First-principles data

DFT-LDA run on AlIn5P4As2 in P3m1, #156, -1% biaxial strain in the (0001) plane finished: computed smallest direct gap = 0.365 eV